Calculated properties

Crystal  Symmetry  Case  Functional  Result
ordered Hg0.5Zn0.5Se0.5Te0.5  P3m1  (11-20) surface, 6.4 Å thick film  r2SCAN  mean NN distance 2.569 angstrom; vertical distance between the film's topmost and bottommost nuclei 5.102 angstrom; minimum atomic pair distance r_min 2.410 angstrom
Y4PdNi  C2/c  (001) surface, 7.7 Å thick film  r2SCAN  mean NN distance 2.754 angstrom; vertical distance between the film's topmost and bottommost nuclei 5.941 angstrom; minimum atomic pair distance r_min 2.642 angstrom
RhPt2  -  film with its surfaces parallel to the (001) planes, approx. thickness 12 Å, Ni instead of the outermost Pt  PBEsol  mean NN distance 2.624 angstrom; distance between the outermost atomic planes 9.458 angstrom; distance from a substituent to the closest unsubstituted atom of the slab 2.557 angstrom
Co2NiAl3  P3m1  (11-20) surface, 5.4 Å film  PBEsol  mean NN distance 2.336 angstrom; vertical distance between the film's topmost and bottommost nuclei 4.389 angstrom; minimum atomic pair distance r_min 2.274 angstrom
Mg2LaZn2Sn2  R-3m  (11-20) surface, 11.7 Å film  r2SCAN  mean NN distance 2.836 angstrom; vertical distance between the film's topmost and bottommost nuclei 9.928 angstrom; minimum atomic pair distance r_min 2.642 angstrom
AgCu2AuSn2  Cmcm  (010) surface, 18.9 Å thick film  r2SCAN  mean NN distance 2.697 angstrom; vertical distance between the film's topmost and bottommost nuclei 16.63 angstrom; minimum atomic pair distance r_min 2.603 angstrom
Y3PdZn3Si2  P-62m  (10-10) surface, 5.9 Å thick film  r2SCAN  mean NN distance 2.704 angstrom; vertical distance between the film's topmost and bottommost nuclei 4.860 angstrom; minimum atomic pair distance r_min 2.569 angstrom
Ti6In2N  -  film with its surfaces parallel to the (111) planes, approximately 10 Å thick, indexed in the ordered unit cell, with Sc on the outermost In sites  PBEsol  mean NN distance 2.245 angstrom; distance between the outermost atomic planes 7.983 angstrom; distance from a substituent to the closest unsubstituted atom of the slab 2.964 angstrom
Mn2Ge  I4/mmm  (001) surface, 12.3 Å thick film  PBEsol  mean NN distance 2.459 angstrom; vertical distance between the film's topmost and bottommost nuclei 9.704 angstrom; minimum atomic pair distance r_min 2.437 angstrom
CdHg2Zn2Te5  C2  (100) surface, 15.0 Å film  HSE06  mean NN distance 2.651 angstrom; vertical distance between the film's topmost and bottommost nuclei 15.09 angstrom; minimum atomic pair distance r_min 2.459 angstrom
Ti2SbTe2  R-3m  sheet, 1 layer  r²SCAN+D3(BJ)  mean NN distance 2.766 angstrom; distance between the outermost atomic planes 6.637 angstrom; unit-cell edge length a 3.836 angstrom
GaS2  P-1  2D sheet, 2L  HSE06+D3  mean NN distance 2.206 angstrom; distance between the outermost atomic planes 7.955 angstrom; avg. interlayer spacing 5.219 angstrom
NbZnGa  P4/nmm  (100) surface, 9.2 Å thick film  r2SCAN  mean NN distance 2.564 angstrom; vertical distance between the film's topmost and bottommost nuclei 7.912 angstrom; minimum atomic pair distance r_min 2.493 angstrom
Zr2TaTe6  C2/m  2D sheet, 1L  r²SCAN+D3(BJ)  mean NN distance 2.851 angstrom; distance between the outermost atomic planes 3.659 angstrom; unit-cell edge length a 3.877 angstrom; b lattice parameter 20.21 angstrom
Zr3Sn  Cmcm  (001) surface, 5.1 Å thick film  r2SCAN  mean NN distance 2.959 angstrom; vertical distance between the film's topmost and bottommost nuclei 3.090 angstrom; minimum atomic pair distance r_min 2.908 angstrom
ordered Hf1.5Ti0.5Pd  P4mm  (110) surface, 9.1 Å thick film  r2SCAN  mean NN distance 2.717 angstrom; vertical distance between the film's topmost and bottommost nuclei 6.745 angstrom; minimum atomic pair distance r_min 2.561 angstrom
MnCuGa  P-6m2  (11-20) surface, 10.2 Å thick film  PBEsol  mean NN distance 2.463 angstrom; vertical distance between the film's topmost and bottommost nuclei 8.498 angstrom; minimum atomic pair distance r_min 2.335 angstrom
CaIrSn  -  film with its surfaces parallel to the (100) planes, approximately 11 Å thick, indexed in the ordered unit cell, with Mg on the outermost Ca sites  PBEsol  mean NN distance 2.688 angstrom; distance between the outermost atomic planes 9.409 angstrom; distance from a substituent to the closest unsubstituted atom of the slab 2.736 angstrom
RhCoPt2  R-3m  (11-20) surface, 9.4 Å film  PBEsol  mean NN distance 2.543 angstrom; vertical distance between the film's topmost and bottommost nuclei 7.947 angstrom; minimum atomic pair distance r_min 2.382 angstrom
Sc6PAs5  C2/m  (010) surface, 11.4 Å thick film  r2SCAN  mean NN distance 2.657 angstrom; vertical distance between the film's topmost and bottommost nuclei 9.891 angstrom; minimum atomic pair distance r_min 2.546 angstrom
InAl2NP2  Imm2  (100) surface, 9.4 Å thick film  HSE06  mean NN distance 2.060 angstrom; vertical distance between the film's topmost and bottommost nuclei 8.090 angstrom; minimum atomic pair distance r_min 1.777 angstrom
BaPt4Al4  I4/m  (100) surface, 8.7 Å thick film  r2SCAN  mean NN distance 2.542 angstrom; vertical distance between the film's topmost and bottommost nuclei 7.658 angstrom; minimum atomic pair distance r_min 2.429 angstrom
NbCu2  I4/mmm  (100) surface, 8.1 Å thick film  r2SCAN  mean NN distance 2.504 angstrom; vertical distance between the film's topmost and bottommost nuclei 6.651 angstrom; minimum atomic pair distance r_min 2.437 angstrom
FeIr3Zn2  Cmmm  (010) surface, 6.3 Å thick film  PBEsol  mean NN distance 2.534 angstrom; vertical distance between the film's topmost and bottommost nuclei 4.739 angstrom; minimum atomic pair distance r_min 2.494 angstrom
HgSnBi2  Fm-3m  (110) surface, 5.4 Å thick film  r2SCAN  mean NN distance 3.141 angstrom; vertical distance between the film's topmost and bottommost nuclei 3.707 angstrom; minimum atomic pair distance r_min 3.059 angstrom
MgCuP  P6_3mc  (11-20) surface, 5.9 Å thick film  HSE06  mean NN distance 2.397 angstrom; vertical distance between the film's topmost and bottommost nuclei 5.333 angstrom; minimum atomic pair distance r_min 2.235 angstrom
La2AgCu  Pmn21  (010) surface, 7.5 Å film  r2SCAN  mean NN distance 2.975 angstrom; vertical distance between the film's topmost and bottommost nuclei 6.253 angstrom; minimum atomic pair distance r_min 2.907 angstrom
TaVB4  P6/mmm  (11-20) surface, 9.1 Å thick film  r2SCAN  mean NN distance 1.941 angstrom; vertical distance between the film's topmost and bottommost nuclei 7.633 angstrom; minimum atomic pair distance r_min 1.719 angstrom
T-yttrium niobate  -  (101) surface, 9.3 Å thick film  r2SCAN  mean NN distance 1.935 angstrom; vertical distance between the film's topmost and bottommost nuclei 8.575 angstrom; minimum atomic pair distance r_min 1.830 angstrom
SrSn2Ge2  P-3m1  (11-20) surface, 9.6 Å thick film  r2SCAN  mean NN distance 2.843 angstrom; vertical distance between the film's topmost and bottommost nuclei 7.318 angstrom; minimum atomic pair distance r_min 2.728 angstrom
MoCu  P4/mmm  (110) surface, 5.4 Å thick film  r2SCAN  mean NN distance 2.502 angstrom; vertical distance between the film's topmost and bottommost nuclei 3.448 angstrom; minimum atomic pair distance r_min 2.498 angstrom
Cd2HgTe3  Imm2  (010) surface, 20.7 Å thick film  HSE06  mean NN distance 2.813 angstrom; vertical distance between the film's topmost and bottommost nuclei 19.00 angstrom; minimum atomic pair distance r_min 2.776 angstrom